r²SCAN predicts that AlF (aluminum(I) fluoride) (space group P3) has a volume of 12.9 Å³ per atom.
r²SCAN+rVV10 predicts that Gd2PdAuSe5 (space group P21/m) (remark: the magnetic order is undecided) has a net magnetic moment of 0.00 μB per atom.
r²SCAN gives rutile-type zirconium oxide (space group P42/mnm) a relative energy of the fluorite form of -6 meV per atom.
r²SCAN predicts that ScMn3Si (space group Fm-3m) has a volume of 15.2 Å³ per atom.
r²SCAN gives Ca3Ru (space group Cmmm) a formation energy of 0.12 eV per atom.
r²SCAN gives Li5Ba4B30 (space group P4/m) a volume of 10.1 Å³ per atom.
r²SCAN predicts that BaCaPd2O5 (space group P21) has a calculated least direct gap of 0.78 eV.
r²SCAN predicts that K2SrTc2O5F2 (space group P4/nmm) has a bulk modulus of 108 GPa.